| Compound | Symmetry | System | Functional | Remark | Calculated minimum vertical band gap [eV] | lab value |
|---|---|---|---|---|---|---|
| In₆P₅As (100) surface | C2 | 12.5 Å film | r2SCAN+D3(BJ)-ATM | - | 1.329 | - |
| KAs₂ | C2/m | - | HSE06 | - | 1.161 | - |
| KLi2As | Pmmn | (010) surface, 9.9 Å film | HSE06 | - | 1.466 | - |
| LiYS2 | I41/amd | (001) surface, 11.0 Å film | GGA-PBEsol | - | 1.950 | - |
| Tl₂PtCl₅Br (100) surface | I4mm | 10.4 Å film | HISS | - | 3.395 | - |
| Cd₅S₃Te₂ (100) surface | Imm2 | 6.5 Å film | r²SCAN | - | 2.060 | - |
| Ba₂HfO₄ (001) surface | I4/mmm | 6.7 Å film | HSE06@PBE | doubtful: the cell, or its vacuum, may be too small for this result | 3.990 | - |
| Cs₅CuBi₂ (112̄0) surface | R3̄m | 16.1 Å film | HSE06 | - | 0.524 | - |
| CaSn₂S₅ (110) surface | P1̄ | 7.7 Å film | HISS | - | 1.994 | - |
| Ca₂CdBi₂ (100) surface | Cmc2₁ | 7.1 Å film | HSE06 | - | 0.574 | - |
| In₃Al₂P₃Sb₂ (112̄0) surface | R3m | 4.2 Å film | HSEsol | - | 2.295 | - |
| LaCu₂InO₄ | P3̄m1 | - | r2SCAN+rVV10 | - | 1.006 | - |
| Rb₃BAs₂ (110) surface | C2/c | 6.5 Å film | HISS | - | 1.799 | - |
| CsLaTe₂ (112̄0) surface | R3̄m | 14.1 Å film | HSE06 | - | 2.196 | - |
| Sc₂BiSbTe₆ | Pm | - | HSE06+D3 | - | 1.203 | - |
| Y₂SSe₂ (010) surface | Immm | 8.4 Å film | GLLB-SC | - | 3.080 | - |
| Ra2SrPo3 | P-3m1 | (10-10) surface, 4.4 Å film | HISS | - | 0.773 | - |
| SrPb2F6 | Immm | (110) surface, 10.1 Å film | LDA | - | 4.391 | - |
| SiTe | Cmc2₁ | free-standing 2D crystal, 2 layers | LDA | - | 0.519 | - |
| CsAlTe₂ (101) surface | I4/mcm | 13.9 Å film | HSE06 | - | 3.140 | - |
| KTlI₂ (112̄0) surface | R3̄m | 4.9 Å film | HSEsol | - | 4.238 | - |
| HfFe₄Ge₆ | I4̄2m | - | LAK | - | 0.517 | - |
| NaCuC₂ (110) surface | P4/mmm | 15.8 Å film | HISS | - | 2.754 | - |
| TeSe₅ | C2 | - | LDA | - | 0.231 | - |
| Ga₂SeS | R3m | free-standing 2D crystal, 1 layer | HSE06@PBE | - | 3.282 | - |
| Al₅P₃Sb₂ | Imm2 | - | HSE06 | - | 1.343 | - |
| CdAs₂ (100) surface | P2₁/c | 9.6 Å film | r²SCAN | - | 0.807 | - |
| MgPbSnS3 | P3m1 | (11-20) surface, 4.0 Å film | HISS | - | 3.418 | - |
| Hg₃S₂Se (010) surface | Cc | 12.7 Å film | HSE06 | - | 1.111 | - |
| Rh₂O₃ (100) surface | Pbcn | 10.8 Å film | r²SCAN | - | 0.797 | bulk Rh2O3 (III, Pbca): band gap = 1.2 eV |
| PdF₄ | Cmce | free-standing 2D crystal, 3 layers | HSE06+D3(BJ) | doubtful | 0.871 | - |
| Tl5InS4 | C2/m | sheet, 2 layers | HSE06 | - | 1.532 | - |